Simulation summary

Q: What does PBE give for Ni3Fe (space group Pmmn) (+1% biaxial strain in the (001) plane)?
A: The computed bandgap energy is 0.00 eV.

Q: What does GW (G0W0@PBE) give for HfSn3O8 (space group P-4m2)?
A: The computed bandgap energy is 2.12 eV.

Task: estimate the LDA result for ordered PbGe0.25Sn0.75 (space group #3) (-2% uniaxial strain parallel to [001]).
Answer: computed bandgap energy 0.00 eV

Q: What does rev-vdW-DF2 give for Sn2S3Te (space group P3m1) (+2.4% biaxial strain in the (0001) plane)?
A: The computed bandgap energy is 0.00 eV.